PBEsol+U gives O4Zn2Zr [Imma] a hole effective mass (harmonic mean over directions) of 1.333 m_0. PBEsol+D3(BJ) gives BiBr6Li2Na [R-3] a hole effective mass (harmonic mean over directions) of 1.538 m_0. mBJ gives KAlC2O6 [R-3] (remark: doubtful) a hole effective mass (harmonic mean over directions) of 7.394 m_0. mBJ predicts that Cd2S3Se3Zn4 [P3m1] has a hole effective mass (harmonic mean over directions) of 0.615 m_0.